2H-InCuO2, (11-20) facet, 8.4-Å-thick slab by LDA+U (remark: doubtful: it includes the strain energy of another functional's geometry) => γ_surf 1.26 J/m2
monoclinic ordered HfTa0.5Nb0.5C2 [C2/m, no. 12], (010) facet, 4.8-Å-thick slab by AM05 (remark: doubtful: it includes the strain energy of another functional's geometry) => γ_surf 3.85 J/m2
trigonal Te, (0001) facet, 9.9-Å-thick slab by PBEsol+D3 (remark: doubtful: it includes the strain energy of another functional's geometry) => γ_surf 0.51 J/m2
corundum-type In2O3 [R-3c], (0001) surface, 7.4 Å film by RPBE (remark: doubtful: it includes the strain energy of another functional's geometry) => γ_surf 1.04 J/m2
Ta2NbC3 [C2/m], (100) surface, 13.3 Å film by PBEsol => γ_surf 1.78 J/m2
tetragonal ordered Sc0.5In0.5N [I41/amd, no. 141], (001) facet, 4.5-Å-thick slab by PBEsol => γ_surf 1.09 J/m2
monoclinic ordered K0.8Na0.2Cl [C2/m, no. 12], (100) facet, 12.8-Å-thick slab by PBE+D3(BJ) (remark: doubtful: it includes the strain energy of another functional's geometry) => γ_surf 0.47 J/m2
orthorhombic ordered NbAs0.5P0.5 [Imm2, no. 44], (010) facet, 5.1-Å-thick slab by PET-MAD-S 1.6 (machine-learned potential) => γ_surf 2.59 J/m2
orthorhombic SnHfO4 [Cmmm, no. 65], (100) facet, 6.8-Å-thick slab by PBE => γ_surf 0.74 J/m2
PdNiSi2 [Pmn21], (100) surface, 11.9 Å film by r2SCAN => γ_surf 1.63 J/m2
orthorhombic ordered Cd0.5Zn0.5O [Pmc21, no. 26], (010) facet, 6.0-Å-thick slab by SevenNet-0 (machine-learned potential) => γ_surf 0.63 J/m2
HfZrO4 [P21], (100) surface, 5.1 Å film by MACE-MPA-0 (machine-learned potential) => γ_surf 1.22 J/m2
NbCo2Al [P4/mmm], (110) surface, 4.0 Å film by PBE => γ_surf 2.08 J/m2
CoPdGe [P4/nmm], (100) surface, 8.9 Å film by LDA (remark: doubtful: it includes the strain energy of another functional's geometry) => γ_surf 2.00 J/m2
Pb5S3Se2 [Immm], (010) surface, 9.2 Å film by TPSS (remark: doubtful: it includes the strain energy of another functional's geometry) => γ_surf 0.22 J/m2
tetragonal Al4CuAu [I422, no. 97], (100) facet, 9.2-Å-thick slab by PBEsol => γ_surf 1.27 J/m2
cubic PbCdNa2 [F-43m, no. 216], (110) facet, 8.0-Å-thick slab by PBEsol (remark: doubtful: it includes the strain energy of another functional's geometry) => γ_surf 0.43 J/m2
B3 AlAs, (110) facet, 16.2-Å-thick slab by WC (remark: doubtful: it includes the strain energy of another functional's geometry) => γ_surf 0.80 J/m2
tetragonal ordered Nb0.5Ta0.5C [P4/mmm, no. 123], (110) facet, 4.4-Å-thick slab by MACE-MPA-0 (machine-learned potential) => γ_surf 1.86 J/m2
rutile TiO2 [P42/mnm, no. 136], (100) facet, 9.2-Å-thick slab by rSCAN (remark: doubtful: it includes the strain energy of another functional's geometry) => γ_surf 0.97 J/m2 [experimental value: TiO2 (rutile, P42/mnm): mean surface energy 2.2 J/m² (surface enthalpy)]
tetragonal Bi2O2Te [I4/mmm, no. 139], (101) facet, 7.6-Å-thick slab by MACE-MPA-0 (machine-learned potential) => γ_surf 0.39 J/m2
t-ZrO2, (100) facet, 7.2-Å-thick slab by LDA (remark: doubtful: it includes the strain energy of another functional's geometry) => γ_surf 1.34 J/m2 [experimental value: ZrO2 (tetragonal, P42/nmc): mean surface energy 0.9 J/m² (nanostructure, surface enthalpy, nanocrystalline samples, area from XRD crystallite size, oxide melt solution calorimetry)]
tetragonal MoTiN [I41md, no. 109], (110) facet, 5.9-Å-thick slab by PBE (remark: doubtful: it includes the strain energy of another functional's geometry) => γ_surf 2.67 J/m2
face-centered cubic Pd, (001) facet, 13.8-Å-thick slab by PBE => γ_surf 1.50 J/m2 [experimental value: Pd (fcc, Fm-3m): mean surface energy 2.1 J/m²]